Computed values

Formula	System	Method	Remark	Result
Pd at the Cu Σ3 (112)[1-10] symmetric tilt GB (fcc)	one solute per 0.63 nm² of boundary area	DFT-PBEsol	only its sign in r2SCAN was checked against measurements	free-surface minus interface segregation energy per solute atom (Rice-Wang, negative = embrittling), with the most stable site on either fracture surface 0.02 eV
bcc Mo Σ5 (310)[001] symmetrical tilt grain boundary with Zn impurity	one solute per 0.78 nm² of boundary area	RPBE	only its sign in r2SCAN was checked against measurements	free-surface minus interface segregation energy per solute atom (Rice-Wang, negative = embrittling), with the most stable site on either fracture surface -1.41 eV
MoSi₂ (C11b) (211) twin boundary with Cl on Si sites	one solute per 0.85 nm² of boundary area	DFT (r2SCAN)	not checked against measurements	free-surface minus interface segregation energy per solute atom (Rice-Wang, negative = embrittling), with the most stable site on either fracture surface -3.69 eV; W_sep(segregated) − W_sep(clean), solute at the lowest-energy site on either fracture surface -0.69 J m⁻²; segregation energy at the free surface for the solute in its preferred site on either fracture surface, zero at a substitutional site in bulk MoSi₂ (negative = segregates) -5.47 eV
Zn-doped (10-11)[1-210] symmetric tilt GB in hcp Ru	one solute per 0.66 nm² of boundary area	DFT-PBEsol	only its sign in r2SCAN was checked against measurements	free-surface minus interface segregation energy per solute atom (Rice-Wang, negative = embrittling), with the most stable site on either fracture surface -1.00 eV